Simulation summary

| Crystal | Case | Functional | Remark | Result |
|---|---|---|---|---|
| amorphous HfO2 with 6.7 OH/nm² | reaction Hf(NEtMe)4 → Hf(NEtMe)3* + NEtMe* (Hf(NEtMe)4 = tetrakis(ethylmethylamido)hafnium), simulation cell cross-section 1.19 nm² | optB88-vdW//r2SCAN+rVV10 | not checked against measurements; one patch of a glass that a learned potential made | reaction energy with the products still adsorbed, referenced to the separated reactants -0.99 eV |
| amorphous SiO2 with 4.1 OH/nm² | reaction Mo(MeCp)(CO)2(NO) → Mo(MeCp)(CO)(NO)* + CO (Mo(MeCp)(CO)2(NO) = dicarbonyl(methylcyclopentadienyl)(nitrosyl)molybdenum) at a full inhibitor layer of (dimethylamino)trimethylsilane (bound by SiMe3(NMe2) + H* → SiC3H9* + C2H7N; 2.8 per nm²), less one molecule per cell,, simulation cell cross-section 1.45 nm² | rev-vdW-DF2//r2SCAN+rVV10 | not checked against measurements; one patch of a glass that a learned potential made; the slab has a lower form | reaction energy with the products still adsorbed, referenced to the separated reactants 1.11 eV; reaction energy to the fully separated products, referenced to the separated reactants 1.27 eV |
| NH-terminated TiN(111) (a full NH monolayer on the sites of the next N layer) | reaction Ru(dmbd)(CO)3 → Ru(dmbd)(CO)2* + CO (Ru(dmbd)(CO)3 = tricarbonyl(2,3-dimethylbutadiene)ruthenium), simulation cell cross-section 0.93 nm² | r2SCAN+rVV10 | not checked against measurements; a product has no bond to the surface, and might desorb | reaction energy with the products still adsorbed, referenced to the separated reactants 0.80 eV; reaction energy to the fully separated products, referenced to the separated reactants 1.02 eV; product desorption energy 0.21 eV |
| bare W(110) surface | reaction C7H18NSi* → CH2* + C6H16NSi* at a full inhibitor layer of (diethylamino)trimethylsilane (bound by SiMe3(NEt2) → SiC7H18N* + ½ H2; 2.0 per nm²), simulation cell cross-section 1.48 nm² | optB88-vdW//r2SCAN+rVV10 | r2SCAN+rVV10 missed its lab check on layers' densities and losses; the products may lie far above their lowest places | ΔE_rxn (adsorbed products) -0.42 eV |
| bare Ru(0001) surface | reaction Ru(acac)2(CO)2 → Ru(acac)2(CO)* + CO* (Ru(acac)2(CO)2 = bis(acetylacetonato)dicarbonylruthenium) at a full inhibitor layer of acetylacetone (enol) (bound by Hacac → C5H7O2* + ½ H2; 2.5 per nm²), simulation cell cross-section 1.57 nm² | rev-vdW-DF2//r2SCAN+rVV10 | not checked against measurements; other bonds change too | reaction energy with the products still adsorbed, referenced to the separated reactants 0.63 eV |